Computed values

Task: estimate the r²SCAN (VASP, relaxed, spin orbit: False) result for the Si/amorphous Ti0.50Si0.50 interface (sample 9) with In in place of Si at site 3 of layer 2 (neighboring atoms: 2 Ti and 3 Si).
Answer: segregation energy from the bulk -1.49 eV, shift of the electron barrier 0.150 eV and volume added by the dopant 7.73 Å³